Simulation summary

DFT-PBE predicts that anti-NiAs-type niobium nitride(10-10) (film thickness 5.2 Å) has a mean distance to the nearest neighbour of 2.135 Å, a distance between the film's outermost nuclei of 3.793 Å and a shortest distance between two atoms of 2.119 Å.
DFT (r2SCAN) predicts that MgSnGe<sub>2</sub>O<sub>4</sub> [Amm2, #38] (remark: doubtful: it includes the strain energy of another functional's geometry) has an energy of mixing from MgSn3O4 and MgGe3O4 in the Amm2 structure of 25.93 meV/atom.
hybrid DFT (HSE06) gives MgPb<sub>3</sub>O<sub>4</sub> [P4mm, #99] a theoretical widest gap near the Fermi level of 2.466 eV and a theoretical gap between filled and empty levels of 2.466 eV.
Experiment gives Ti (phase not stated) a work function of 4.16 eV (thermal work function, thermionic). DFT-PBE predicts that a (11-20) slab of titanium (Ti) [P6/mmm, #191] (film thickness 6.8 Å) has a work function of 4.38 eV.